Computed values

HfB2 (space group P6/mmm), AlB2-type structure, in shear on (0001) along [1-100], other stresses relaxed / r2SCAN (remark: past the first instability in r2SCAN) / stiffness of the softest long-wavelength acoustic wave (at 24.5% shear strain): 22.8 GPa